We ran PBE on Lu2HfOs5Si2 in P4/mbm (no spin) and found that its cell volume per atom is 17 Å³ per atom. When YCo4Ni8 in I4/mmm is calculated with r2SCAN, the cell volume per atom is 12 Å³ per atom. When monoclinic sodium zinc oxide (Na2Zn2O3) in #14 is calculated with r2SCAN, the calculated direct gap E_g^dir is 1.57 eV. When triclinic Cs4Mo2O7(O2) in #1 is calculated with r2SCAN+U, the cell volume per atom is 22 Å³ per atom. When NaVH4 in P4/mmm (no spin) is calculated with r2SCAN, the cell volume per atom is 8 Å³ per atom. We ran PBE on tetragonal PuZr2Si2Te2 in #139 and found that its heat of formation is -0.8 eV per atom. We ran r2SCAN on orthorhombic sodium lithium gold oxide (Na4LiAu3O4) in #42 and found that its net magnetic moment μ is 0.0 Bohr magnetons per atom. When tetragonal barium manganese niobium oxide (Ba2MnNbO6) in #139 (double counting: following, kelvin: 600) is calculated with PBEsol+DMFT at 600 K, the share of the density of states projected onto magnetic ions at the poorer edge of that gap is 57 %.